Calculated properties

CdHgZnS3 (space group Pmm2) was studied in GGA-PBEsol (remark: doubtful), where its average high-frequency dielectric constant equals 7.781, its κl,avg (300 K) equals 2.414 W/m-K, its orientation-averaged phonon thermal conductivity at 300 K for isotopically pure material equals 2.460 W/m-K and its direction-averaged n(0) equals 2.789.
AgAlTe2 (space group I-42d) (+1.6% uniaxial strain along [110], other dimensions held) was studied in GGA-PBEsol (remark: doubtful), where its average high-frequency dielectric constant equals 9.146 and its direction-averaged n(0) equals 3.024.
AuKRbAs (space group P2₁/m) (cell parameters taken from RbKAgAs) was studied in r²SCAN (remark: doubtful), where its average high-frequency dielectric constant equals 6.550 and its direction-averaged n(0) equals 2.559.
AlInGa4PAs5 (space group Pmm2) was studied in GGA-PBEsol (remark: doubtful), where its average high-frequency dielectric constant equals 12.75 and its direction-averaged n(0) equals 3.571.
In₂MgGeN₄ (space group I-42m) was studied in GGA-PBEsol (remark: doubtful), where its average high-frequency dielectric constant equals 6.898 and its direction-averaged n(0) equals 2.626.
magnesium tin nitride (MgSnN₂) (space group Cm) (cell parameters taken from MgGeN₂) was studied in GGA-PBEsol (remark: doubtful), where its average high-frequency dielectric constant equals 5.925 and its direction-averaged n(0) equals 2.434.
LiNa₂N₉ (space group C2/m) was studied in GGA-PBEsol, where its average high-frequency dielectric constant equals 2.484 and its direction-averaged n(0) equals 1.576.
Within r²SCAN, BiSbSiO5 (space group Cm) is found to have an average high-frequency dielectric constant of 4.439 and a direction-averaged n(0) of 2.107.
Within r²SCAN, Al₂MgSe₄ spinel is found to have an average high-frequency dielectric constant of 6.062, a direction-averaged n(0) of 2.462 and a birefringence (ne − no) of 0.000.
AgLaOSe (space group P4/nmm) (under uniaxial strain of -2% in the [001] direction) was studied in GGA-PBEsol (remark: doubtful), where its average high-frequency dielectric constant equals 7.980 and its direction-averaged n(0) equals 2.825.
ordered In₀.₇₅Al₀.₂₅P (space group I-42m) (-2.4% biaxial (100) strain at constant perpendicular cell length) was studied in r2SCAN+D3(BJ)-ATM, where its average high-frequency dielectric constant equals 8.693 and its direction-averaged n(0) equals 2.948.
PbSi₅C₆ (space group P-4m2) was studied in GGA-PBEsol (remark: doubtful), where its average high-frequency dielectric constant equals 8.175, its κl,avg (300 K) equals 124.5 W/m-K, its lattice contribution to the thermal conductivity normal to the c axis at 300 K equals 171.7 W/m-K, its lattice thermal conductivity in the c direction at 300 K equals 30.13 W/m-K, its orientation-averaged phonon thermal conductivity at 300 K for isotopically pure material equals 136.2 W/m-K and its direction-averaged n(0) equals 2.859.
Within r²SCAN, Ca₂Sr₃BaS₆ (space group Cm) is found to have an average high-frequency dielectric constant of 4.426 and a direction-averaged n(0) of 2.104.
ZnBeCd₂S₃Se (space group Pm) was studied in GGA-PBEsol (remark: doubtful), where its average high-frequency dielectric constant equals 6.400 and its direction-averaged n(0) equals 2.530.
Within r²SCAN, Pb₃SnCl₈ (space group Cm) is found to have an average high-frequency dielectric constant of 4.063 and a direction-averaged n(0) of 2.016.
BiTeF (space group P6₃mc) ((0001) plane strained biaxially by +1%) was studied in r²SCAN, where its average high-frequency dielectric constant equals 8.162 and its direction-averaged n(0) equals 2.857.
Within GAM, H₄SnNBr₃ (space group R3) (remark: doubtful) is found to have an average high-frequency dielectric constant of 3.568 and a direction-averaged n(0) of 1.889.
strontium hexafluorozirconate (SrZrF₆) (space group Fm-3m) was studied in AM05, where its average high-frequency dielectric constant equals 1.905, its direction-averaged n(0) equals 1.380 and its birefringence (ne − no) equals 0.000.
ordered Mg₀.₅Cd₀.₅Te₀.₅S₀.₅ (space group Pm) was studied in r²SCAN, where its average high-frequency dielectric constant equals 5.340 and its direction-averaged n(0) equals 2.311.
HgTlCsS₂ (space group P2/c) was studied in GGA-PBEsol, where its average high-frequency dielectric constant equals 5.381 and its direction-averaged n(0) equals 2.320.
ordered In₀.₄Al₀.₆P₀.₂As₀.₈ (space group I-4m2) (+3.6% [001]/[100] shear strain) was studied in r2SCAN+D3(BJ)-ATM, where its average high-frequency dielectric constant equals 9.303 and its direction-averaged n(0) equals 3.050.
Within DFT-LDA, AuZn2AlTe4 (space group I-42m) (remark: doubtful) is found to have an average high-frequency dielectric constant of 11.71 and a direction-averaged n(0) of 3.423.
WInAlO₆ (space group P312) was studied in r2SCAN+D3(BJ), where its average high-frequency dielectric constant equals 5.246, its direction-averaged n(0) equals 2.290 and its birefringence (ne − no) equals 0.145.
PbB₂ZrS₃O₃ (space group P1) was studied in N12, where its average high-frequency dielectric constant equals 5.756 and its direction-averaged n(0) equals 2.399.
Within GGA-PBEsol, CsBrF2 (space group Pnnm) (at 6 GPa) is found to have an average high-frequency dielectric constant of 3.021 and a direction-averaged n(0) of 1.738.
Within GGA-PBEsol, Cd₆Se₂TeS₃ (space group P1) (remark: doubtful) is found to have an average high-frequency dielectric constant of 7.584 and a direction-averaged n(0) of 2.754.
Within GGA-PBEsol, ordered Na₀.₅Li₁.₅BF₅ (space group C2/m) is found to have an average high-frequency dielectric constant of 1.852 and a direction-averaged n(0) of 1.361.
InCd₂PN₄ (space group Pmn2₁) was studied in r2SCAN+D4 (remark: doubtful), where its average high-frequency dielectric constant equals 6.031 and its direction-averaged n(0) equals 2.456.
Within r²SCAN, ZnPb₃SeTe₃ (space group Cm) (remark: doubtful) is found to have an average high-frequency dielectric constant of 12.97 and a direction-averaged n(0) of 3.602.
Zn₃BeS₄ (space group P-43m) was studied in GGA-PBEsol, where its average high-frequency dielectric constant equals 5.888, its κl,avg (300 K) equals 19.37 W/m-K, its orientation-averaged phonon thermal conductivity at 300 K for isotopically pure material equals 20.87 W/m-K, its direction-averaged n(0) equals 2.426 and its birefringence (ne − no) equals 0.000.
SnCaN₂ (space group I-42d) was studied in GGA-PBEsol (remark: doubtful), where its average high-frequency dielectric constant equals 6.424 and its direction-averaged n(0) equals 2.535.
Al₃CuP₂Se₂ (space group P-4m2) ((001) plane strained biaxially by +1%) was studied in r²SCAN (remark: doubtful), where its average high-frequency dielectric constant equals 7.173 and its direction-averaged n(0) equals 2.678.